Simulation summary

At the Boltzmann equation in PET-OMAD, on a structure that the potential relaxed and DFT didn't level, kesterite Ag2ZnGeS4 [I-4] (temperature: 300) shows an average lattice thermal conductivity at 300 K from the Boltzmann transport equation with a machine-learned potential of 1.22 W/m·K, a largest principal value of the lattice thermal conductivity tensor at 300 K (machine learning interatomic potential, phonon BTE) of 1.29 W/m·K, a phonon thermal conductivity κ_ph in the direction where it is lowest, from the Boltzmann equation with an ML potential at 300 K of 1.19 W/m·K, a ratio of maximum to minimum directional lattice thermal conductivity at 300 K from the Boltzmann transport equation with a machine learning interatomic potential of 1.08, a mean lattice contribution to the thermal conductivity at 300 K with all elements monoisotopic (Boltzmann equation, machine-learnt potential) of 1.23 W/m·K and an average phonon broadening relative to mode frequency at 300 K from the BTE with a machine-learning force field of 3.12 %.

At the r2SCAN+rVV10 level, CaZrTi2O7 [P-1] shows a compression modulus of 181 GPa.

At the r2SCAN, from the Fermi surface level, MnNi6Ge [P4/mmm] shows an average plasma frequency of 4.61 eV.

According to r²SCAN, LiGdO2 [Pnma] has a ΔH_f of -3.1 eV/atom.